Compound	System	Functional	Remark	Activation energy of the reverse reaction starting from the adsorbed products [eV]	Effective activation energy E_a,eff (largest rise from any state to any subsequent state, desorption included) [eV]
α-quartz SiO2(0001) slab at a geminal hydroxyl coverage of 9.7 OH/nm²	etch step (*O)Si(OH)3 + H2O(g) + NH3(g) → *OH + NH3(g) + Si(OH)4(g) (H2O breaking the last Si-O back bond, with NH3 as the proton's relay; once the site has reacted with 1 H2O), 1.44 nm² cell	r2SCAN+rVV10	this method missed its lab check on barriers; other bonds change too	0.39	2.21